Simulation summary

SiC in #44 by PBEsol => crystallographic density D_x 2.956 g cm⁻³, average nearest-neighbor distance ⟨d_NN⟩ 1.741 Å, cell length a 3.067 Å, cell length b 5.645 Å, unit-cell edge length c 5.203 Å, avg. NN distance at the C site (4 neighbors) 1.830 Å; vs measured: SiC (phase not stated): density 3.17 g/cm³ (293 K)
Si by PBEsol => crystallographic density D_x 2.323 g cm⁻³, average nearest-neighbor distance ⟨d_NN⟩ 2.354 Å, cell length a 5.436 Å, avg. NN distance at the Si site (4 neighbors) 2.354 Å; vs measured: density 2.33 g/cm³ (bulk), a = 5.43 Å (298 K)
c-BN, uniaxially strained by +2.4% along [001] by PBEsol => crystallographic density D_x 3.458 g cm⁻³, average nearest-neighbor distance ⟨d_NN⟩ 1.570 Å, distance from boron to the closest atom in its first coordination shell 1.570 Å, distance from boron to the furthest atom in its first coordination sphere 1.570 Å, average lateral strain -0.412 %; vs measured: unstrained BN (cubic, F-43m): density 3.489 g/cm³ (single crystal)
cubic HfB by PBEsol => crystallographic density D_x 11.40 g cm⁻³, average nearest-neighbor distance ⟨d_NN⟩ 2.398 Å, cell length a 4.795 Å, avg. NN distance at the B site (6 neighbors) 2.398 Å; vs measured: density 12.8 g/cm³ (cubic B1, theoretical, from lattice), a = 4.62 Å (NaCl type (B1), phase has wide homogeneity range, X-ray diffraction)
GaAl₂P₃ in #119 by PBEsol => crystallographic density D_x 2.945 g cm⁻³, average nearest-neighbor distance ⟨d_NN⟩ 2.364 Å, cell length a 3.865 Å, unit-cell edge length c 16.36 Å, avg. NN distance at the P site (4 neighbors) 2.365 Å
AgCuSn2 in Pmm2 by PBEsol => crystallographic density D_x 8.108 g cm⁻³, average nearest-neighbor distance ⟨d_NN⟩ 2.733 Å, cell length a 3.188 Å, cell length b 4.228 Å, unit-cell edge length c 6.214 Å, avg. NN distance at the Sn site (12 neighbors) 3.169 Å
K4BrCl3 in Pm-3m by PBEsol => crystallographic density D_x 2.239 g cm⁻³, average nearest-neighbor distance ⟨d_NN⟩ 3.167 Å, cell length a 6.334 Å, average nearest-neighbor distance around Cl (CN = 6) 3.167 Å, average nearest-neighbor distance around Br (CN = 6) 3.167 Å
AuGa2 in Fm-3m, -1.5% uniaxial strain along [001] by PBEsol => crystallographic density D_x 9.946 g cm⁻³, average nearest-neighbor distance ⟨d_NN⟩ 2.633 Å, distance from gallium to the closest atom in its first coordination shell 2.633 Å, distance from gallium to the furthest atom in its first coordination sphere 2.633 Å, average lateral strain 0.601 %